compound, symmetry, case, functional, remark, ΔE_f [eV atom⁻¹], lab value
MnGe3Se3Te, P4/mmm, -, PBEsol, not the ground state, -0.16, -
Mg3GeO4, Cm, -, LDA, doubtful: it includes the strain energy of another functional's geometry, -2.26, -
iridium oxide Ir3O8, Cmmm, -, MACE-MPA-0 (machine-learned potential), -, -0.65, -
ZrHfO4, Cmmm, -, MACE-MPA-0 (machine-learned potential), -, -3.59, -
cadmium tin oxide CdSnO2, P4mm, -, MACE-MPA-0 (machine-learned potential), doubtful: it includes the strain energy of another functional's geometry, -1.11, -
Mg4SSeTe2, Amm2, -, r²SCAN, doubtful: it includes the strain energy of another functional's geometry, -1.27, -
Na2PO8I, P3, -, LDA, doubtful: it includes the strain energy of another functional's geometry, -1.08, -
strontium hafnium titanium oxide Sr2HfTiO6, P4/mmm, -, SCAN, doubtful: it includes the strain energy of another functional's geometry, -3.62, -
manganese cadmium oxide Mn5CdO8, F222, -, PBE+U, -, -1.96, -
Pb2GeSn, P3m1, -, r²SCAN, doubtful: it includes the strain energy of another functional's geometry, 0.28, -
GeBiSbTe4, C2/m, -, MACE-MPA-0 (machine-learned potential), -, -0.04, -
strontium hafnium ruthenium oxide Sr2HfRuO6, I4/m, -, r²SCAN, doubtful: it includes the strain energy of another functional's geometry, -2.91, -
CoCu2Al intermetallic, Cmmm, -, vdW-DF-cx, doubtful: it includes the strain energy of another functional's geometry, -0.03, -
Ag2CdPb intermetallic, F-43m, -, r²SCAN, -, 0.14, -
Ta2Cr2CN3, C2/m, -, MACE-MPA-0 (machine-learned potential), -, -0.57, -
titanium molybdenum aluminum carbide TiMoAlC, P-6m2, -, PBE, doubtful: it includes the strain energy of another functional's geometry, -0.53, -
InBAs2, R3m, -, PET-OMAD-S (machine-learned potential), -, 0.25, -
PtSeTe, P3m1, -, LDA, -, -0.42, -
barium germanide BaGe, Cmcm, -, r²SCAN, -, -0.69, -
indium gallium selenide In3GaSe4, I-42m, -, r²SCAN, -, -0.57, -
strontium indium niobium oxide Sr2InNbO6, Amm2, -, AM05, doubtful: it includes the strain energy of another functional's geometry, -2.69, -
bismuth sulfide Bi2S3, -, 2D slab, PBE+D3(BJ), -, -0.41, -
monoclinic HfO2, -, -, PBE, -, -3.57, "formation enthalpy -1144.7 kJ/mol (monoclinic, 298 K)"
tin platinum sulfide SnPtS4, P2/m, -, MACE-MPA-0 (machine-learned potential), doubtful: it includes the strain energy of another functional's geometry, -0.34, -
hafnium molybdenum nitride HfMoN2, P-6m2, -, PBE, doubtful: it includes the strain energy of another functional's geometry, -0.99, -
lithium lanthanum tin oxide LiLaSn2O6, I-42m, -, MACE-MPA-0 (machine-learned potential), -, -2.23, -
ZrSi2O6, C2, -, PBE, -, -2.95, -
CaZnGeAs2, P-6m2, -, LDA, doubtful: it includes the strain energy of another functional's geometry, -0.39, -
scandium gallium nitride Sc4Ga3N7, C2/m, -, PET-OMat-S (machine-learned potential), -, -1.12, -
Fe2Co3Ni3 intermetallic, P-4m2, -, PBE, -, -0.06, -
cadmium manganese oxide Cd2MnO4, I41/acd, -, PBE+U, -, -1.49, -
SnSi4CGe4, R3m, -, MACE-MPA-0 (machine-learned potential), -, 0.29, -